Computed values

Task: estimate the r2SCAN+rVV10 result for VP(10-10) on top of Lu₂Si₂O₇(110) (remark: this method failed a lab check: work of separation).
Answer: work of separation 0.622 J/m²

Task: estimate the r2SCAN+rVV10 result for Li(110) on top of NdSb(100).
Answer: work of separation 1.17 J/m², shortest distance across 2.66 Å and contact potential -0.715 eV